{"formula": "Al2SiO5", "sg": "Pnnm", "observed": "thermal conductivity 11 W/(m K) (andalusite, single crystal, 273 K, crystal orientation unknown)", "xc": "Boltzmann equation in r2SCAN", "coherence fraction κC/(κP + κC) at room temperature from r2SCAN BTE calculations [%]": 6.75, "κph anisotropy ratio (max/min, 300 K, r2SCAN-BTE)": 1.88, "minimum principal component of κph(300 K) from the BTE at the r²SCAN level [W/m·K]": 7.91, "average phonon linewidth-to-frequency ratio at room temperature from the Boltzmann transport equation with r2SCAN [%]": 1.71, "orientationally averaged κ_lat at room temperature from r2SCAN [W/m·K]": 11.92}